BaBiSe3 (P-1), Br substituting for Se (5-fold site), 1 in 18 by PET-OMat-S (machine-learned potential) => ΔE_sub -0.70 eV
tetragonal Pd8Zn2P (P4/mmm, tetragonal), substitutional cadmium impurity at the zinc site (Cd_Zn), 1 in 8 by HSE06 (remark: doubtful: it includes the strain energy of another functional's geometry) => ΔE_sub 0.21 eV
trigonal TiPtS4 (P-3m1, trigonal), substitutional aluminum impurity at the platinum site (Al_Pt), 1 in 6 by MACE-MPA-0+D3(BJ) (machine-learned potential) => ΔE_sub -1.50 eV
monoclinic La2Ir2Cu (C2/m, monoclinic), substitutional barium impurity at the lanthanum site (Ba_La), 1 in 12 by r²SCAN+SOC (remark: doubtful: it includes the strain energy of another functional's geometry) => ΔE_sub 1.40 eV